Simulation summary

We ran PBEsol on Pt cluster with 2 atoms on W(110) (putative global minimum, unreacted with the surface) (remark: the same calculation in r2SCAN+rVV10 missed its lab check; the program warned about an electronic state) and found that its binding energy per atom against free atoms (positive if bound) is 7.14 eV. When the reaction NH* → H* + N* on Si-terminated TaSi2(10-12) is calculated with optB88-vdW//rev-vdW-DF2 (remark: the same calculation in rev-vdW-DF2 missed its lab check; the surface itself rearranges), the activation barrier from the adsorbed reactant is 1.51 eV. We ran PBEsol on TaNiP [Pnma] (r2SCAN structure, axes b < a < c) and found that its product ρλ of resistivity and mean free path (constant mean free path, along a) is 39.6 ×10⁻¹⁶ Ω m², its product ρλ of resistivity and mean free path (constant mean free path, along b) is 42.6 ×10⁻¹⁶ Ω m², its product ρλ of resistivity and mean free path (constant mean free path, along c) is 38.8 ×10⁻¹⁶ Ω m² and its product ρλ of resistivity and mean free path (constant mean free path, from the conductivity's mean over directions) is 40.3 ×10⁻¹⁶ Ω m². When the arsenic–platinum neutral-atom pair in isolation (lowest-energy electronic solution found, head-on encounter, energy as ECM) is calculated with scalar-relativistic LDA (remark: not checked against measurements), the distance of closest approach (at 300 eV) is 0.915 Å, the distance of closest approach (at 1000 eV) is 0.679 Å and the distance of closest approach (at 3000 eV) is 0.502 Å. We ran B2GP-PLYP-D3(BJ)//ωB97X-D3(BJ) on the gas-phase dissociation Mo(O)MeCl → Mo(O)Me + Cl (remark: not checked against measurements) and found that its bond dissociation energy at 0 K is 4.71 eV. When free-standing wz-AlN(11-20) (bulk space group P6_3mc, thickness of 16 cation layers) (clean slab) is calculated with r²SCAN+rVV10 (remark: not checked against measurements), the mean bond length of N bound to 3 cations (at the surface) is 1.81 Å and the mean Bader charge of N bound to 3 cations (at the surface) is -2.35 e. When Ce-doped monoclinic ZrO₂ (P21/c) with 3.12% of cation sites substituted (zero external stress, random alloy modelled by one Zr₃₁CeO₆₄ SQS) is calculated with r²SCAN+rVV10, the mean Bader charge of Ce is 2.41 e, the mean Bader charge of Zr is 2.68 e and the mean Bader charge of O is -1.34 e. We ran RPBE-D3//r²SCAN+rVV10 on Si2H6 adsorbed on amorphous Al2O3 with 7.2 F per nm² (coverage 0.90 per nm², intact) (remark: not checked against measurements; one small patch, and a learned potential made the glass; the surface is metastable, as it has a lower form) and found that its adsorption energy (negative if bound) is -0.56 eV.